MoH2(EtCp)2 adsorbed on Mo(110) by detailed balance with unit sticking on r2SCAN+rVV10//rev-vdW-DF2 (remark: the same calculation in rev-vdW-DF2 missed its lab check on binding energies) -> log10 of the desorption rate constant in s⁻¹ (200 °C) -38.6, log10 of the desorption rate constant in s⁻¹ (300 °C) -28.7, log10 of the desorption rate constant in s⁻¹ (400 °C) -21.8
Al(CH3)2Cl adsorbed on Rh(211) by detailed balance with unit sticking on rev-vdW-DF2 (remark: this method missed its lab check on binding energies; some starts fell apart, so it may be short-lived) -> log10 of the desorption rate constant in s⁻¹ (200 °C) -8.7, log10 of the desorption rate constant in s⁻¹ (300 °C) -4.2, log10 of the desorption rate constant in s⁻¹ (400 °C) -1.1
surface-bound AlHCl₂ on aluminum-terminated Al₃Ta(110) by detailed balance with unit sticking on rev-vdW-DF2 (remark: this method missed its lab check on binding energies) -> log10 of the desorption rate constant in s⁻¹ (200 °C) -5.4, log10 of the desorption rate constant in s⁻¹ (300 °C) -1.5, log10 of the desorption rate constant in s⁻¹ (400 °C) 1.2
CH₂CHCHCCH₂ on a NiSi(010) surface terminated by both Ni and Si atoms (indexed with b < a < c) by detailed balance with unit sticking on optB88-vdW//rev-vdW-DF2 (remark: the same calculation in rev-vdW-DF2 missed its lab check on binding energies) -> log10 of the desorption rate constant in s⁻¹ (200 °C) -14.1, log10 of the desorption rate constant in s⁻¹ (300 °C) -8.1, log10 of the desorption rate constant in s⁻¹ (400 °C) -4.0
NO adsorbed on Al/Co-terminated CoAl(110) by detailed balance with unit sticking on r2SCAN+rVV10//rev-vdW-DF2 (remark: the same calculation in rev-vdW-DF2 missed its lab check on binding energies; the slab's lower magnetic state isn't used) -> log10 of the desorption rate constant in s⁻¹ (200 °C) -11.8, log10 of the desorption rate constant in s⁻¹ (300 °C) -6.9, log10 of the desorption rate constant in s⁻¹ (400 °C) -3.4
cyclo[CH2CH2CH2CHCH] adsorbed on Si-terminated TaSi2(10-12) by detailed balance with unit sticking on r2SCAN+rVV10//rev-vdW-DF2 (remark: the same calculation in rev-vdW-DF2 missed its lab check on binding energies) -> log10 of the desorption rate constant in s⁻¹ (200 °C) 5.3, log10 of the desorption rate constant in s⁻¹ (300 °C) 7.5, log10 of the desorption rate constant in s⁻¹ (400 °C) 9.0
CH2CCHCCH adsorbed on Al-terminated RuAl(100) by detailed balance with unit sticking on rev-vdW-DF2 (remark: this method missed its lab check on binding energies) -> log10 of the desorption rate constant in s⁻¹ (200 °C) -12.3, log10 of the desorption rate constant in s⁻¹ (300 °C) -6.6, log10 of the desorption rate constant in s⁻¹ (400 °C) -2.7
HI adsorbed on Ru(0001) by detailed balance with unit sticking on optB88-vdW//rev-vdW-DF2 (remark: the same calculation in rev-vdW-DF2 missed its lab check on binding energies; some starts fell apart, so it may be short-lived) -> log10 of the desorption rate constant in s⁻¹ (200 °C) 6.8, log10 of the desorption rate constant in s⁻¹ (300 °C) 8.1, log10 of the desorption rate constant in s⁻¹ (400 °C) 9.0
HF on the Si-terminated C49-TiSi₂(021) surface (a < c < b) by detailed balance with unit sticking on r2SCAN+rVV10//rev-vdW-DF2 (remark: the same calculation in rev-vdW-DF2 missed its lab check on binding energies) -> log10 of the desorption rate constant in s⁻¹ (200 °C) 11.5, log10 of the desorption rate constant in s⁻¹ (300 °C) 11.9, log10 of the desorption rate constant in s⁻¹ (400 °C) 12.1
ZnCl₂ adsorbed on the Ni(111) surface by detailed balance with unit sticking on optB88-vdW//rev-vdW-DF2 (remark: the same calculation in rev-vdW-DF2 missed its lab check on binding energies; some starts fell apart, so it may be short-lived) -> log10 of the desorption rate constant in s⁻¹ (200 °C) -2.7, log10 of the desorption rate constant in s⁻¹ (300 °C) 0.4, log10 of the desorption rate constant in s⁻¹ (400 °C) 2.6
CH₃ adsorbed on the Ir(111) surface by detailed balance with unit sticking on RPBE//rev-vdW-DF2 (remark: the same calculation in rev-vdW-DF2 missed its lab check on binding energies) -> log10 of the desorption rate constant in s⁻¹ (200 °C) -1.0, log10 of the desorption rate constant in s⁻¹ (300 °C) 1.9, log10 of the desorption rate constant in s⁻¹ (400 °C) 3.9
AlH2(N(CH3)2) adsorbed on Al-terminated γ-TiAl(110) by detailed balance with unit sticking on RPBE//rev-vdW-DF2 (remark: the same calculation in rev-vdW-DF2 missed its lab check on binding energies) -> log10 of the desorption rate constant in s⁻¹ (200 °C) 3.0, log10 of the desorption rate constant in s⁻¹ (300 °C) 5.6, log10 of the desorption rate constant in s⁻¹ (400 °C) 7.4